According to DFT (r2SCAN), ScNb5Mo6 (Immm) has an unscreened free-electron (Drude) plasma energy of 5.90 eV, a minimum unscreened plasma energy over polarizations of 5.42 eV, a lowest bulk plasmon energy of 10.88 eV, a plasmonic FOM (−Re ε/Im ε) at 633 nm of 0.21, an αs (opaque sample) of 31 % and a fraction of daylight transmitted by a 10-nm-thick film of 22 %.

At the r2SCAN + SOC level, AlF6GaK2 (No. 148) shows a VB spin splitting of 0.00 meV, a VB spin-splitting coefficient α of 0.00 eV Å, a CB spin splitting of 0.00 meV and a coefficient α of the linear-in-k spin splitting in the conduction band of 0.00 eV Å.

At the r2SCAN+rVV10 level, AuCaTe3Y (No. 63) shows an electron DOS effective mass of 1.2 m0, a conduction-band effective DOS at 300 K of 3.4e+19 cm⁻³, an energy separation between the two lowest conduction bands of 0.00 eV, a hole effective mass of 0.50 m0, a hole density-of-states effective mass of 0.79 m0 and an effective valence band density of states (300 K) of 1.8e+19 cm⁻³.

At the DFT (r2SCAN) level, AgCa2Cu4Ga3 (No. 115) shows a spectral width of the indefinite-permittivity range of 0.00 eV and an absorptive part ε2 of the interband dielectric function averaged from 800 to 2500 nm of 39.

According to DFT (r2SCAN), CaMgZnGa2 (I-4m2) (remark: metallic, and in good metals electrons carry most of the heat) has a Pugh's ratio B/G of 1.96, a longitudinal sound velocity of 4.61 km s⁻¹, a transverse speed of sound of 2.54 km s⁻¹, an average speed of sound of 2.83 km s⁻¹, a Debye temperature θD of 308 K and an amorphous limit of the lattice thermal conductivity of 0.72 W/(m K).

According to DFT (r2SCAN), Al3Ge2NiZr3 (No. 189) has a formation enthalpy of -0.73 eV atom⁻¹.

According to r2SCAN+rVV10, C7H6N6O6 (No. 2) has a Pugh's ratio B/G of 2.59, a longitudinal sound velocity of 4.06 km s⁻¹, a transverse speed of sound of 2.05 km s⁻¹, an average speed of sound of 2.30 km s⁻¹, a Debye temperature θD of 323 K and an amorphous limit of the lattice thermal conductivity of 1.0 W/(m K).

According to DFT (r2SCAN), CaHf2Pd3 (No. 123) has a formation enthalpy of -0.68 eV atom⁻¹.

According to r2SCAN+rVV10 shifted to the HSE06 gap, Br5NpTl (No. 15) has a theoretical absorption edge offset above Eg of 0.21 eV, a photon energy hν at the 10 per micron onset of direct absorption of 4.09 eV, an α at 589 nm (direct transitions only) of 0.00 per μm and a theoretical maximum power conversion efficiency of a 0.5 μm thick solar cell from direct absorption of 7.2 %.

According to DFT (r2SCAN), Hf3N2O3 (No. 8) has an incompressibility of 195 GPa.

According to r2SCAN+rVV10, C26H24Cd2N6O14 (No. 2) has a shortest N–Cd bond length of 2.23 Å.

According to DFT (r2SCAN), Bi2Pt3Sb2 (No. 14) has a bismuth electric field gradient (Vzz) of -18.6 ×10²¹ V/m², an asymmetry parameter of the electric field gradient at Bi of 0.36, a magnitude of CQ(Bi) of 189 MHz, a Bi NQR frequency ν_NQR (highest line) of 31.2 MHz, an antimony electric field gradient (Vzz) of 12.0 ×10²¹ V/m² and an asymmetry parameter of the electric field gradient at Sb of 0.42.

According to DFT (r2SCAN), Sm3SbO7 (Cmcm) (remark: 4f levels left out) has a pressure coefficient of the band gap dE_g/dP of 31.1 meV/GPa, a theoretical change in band gap per unit volumetric strain of -5.11 eV, a theoretical direct band gap deformation potential ∂Eg,dir/∂ln V of -5.36 eV and a bulk modulus (K) of 164 GPa.

According to DFT (r2SCAN), RuVW (No. 129) has a mean Bader effective charge QB of V of 1.00 e, a mean Bader effective charge QB of W of -0.26 e and a mean Bader effective charge QB of Ru of -0.74 e.

According to DFT (r2SCAN), 1T-lithium titanium disulfide (No. 164) has an interband ε2 at 0.5 eV of 27, an interband ε2 at 0.75 eV of 8.6, an interband ε2 at 1 eV of 3.3, an interband ε2 at 1.25 eV of 1.7, an interband ε2 at 1.5 eV of 0.73 and an interband ε2 at 2 eV of 0.73.

At the r2SCAN+rVV10 level, CuP2Rb5 (No. 194) shows a mean Bader effective charge QB of Rb of 0.70 e, a mean Bader effective charge QB of Cu of -0.22 e and a mean Bader effective charge QB of P of -1.63 e.

At the r2SCAN+U level, Cr3O8Ra2Y (No. 123) shows a volume per atom of 13.0 Å^3/atom.

According to DFT (r2SCAN), DyNdS3 (No. 62) has an energy separation between the two highest valence bands of 0.00 eV.

At the DFT (r2SCAN) level, Cs2F5NaNbO (No. 107) shows a conduction-band effective mass parallel to the ab plane of 28 m0 and a me* along c of 14 m0.

According to r2SCAN+rVV10, Sr9Bi3N2 (P-3m1) has a reflectivity (450 nm) of 36 %, a reflectivity (550 nm) of 28 %, a reflectivity (633 nm) of 18 % and a reflectivity (650 nm) of 17 %.

At the r2SCAN+rVV10 level, La6Bi2SbTe3 (C2/m) shows a bismuth electric field gradient (Vzz) of 3.47 ×10²¹ V/m², an asymmetry parameter of the electric field gradient at Bi of 0.09, a magnitude of CQ(Bi) of 35.4 MHz, a Bi NQR frequency ν_NQR (highest line) of 5.89 MHz, an antimony electric field gradient (Vzz) of 1.58 ×10²¹ V/m² and an asymmetry parameter of the electric field gradient at Sb of 0.29.

According to HSE06 + SOC, Cu2Te3Zr (No. 12) has a mh* in the heaviest direction of 0.92 m0, a hole density-of-states effective mass of 0.40 m0 and an effective valence band density of states (300 K) of 6.2e+18 cm⁻³.

At the DFT (r2SCAN) level, Ag2BaF8Ru (No. 10) shows a theoretical band-gap energy of 0.76 eV.

According to DFT (r2SCAN), Ti6GaSn (Pm-3) has a μ0M of 0.57 T and a spin polarization at the Fermi level of 33 %.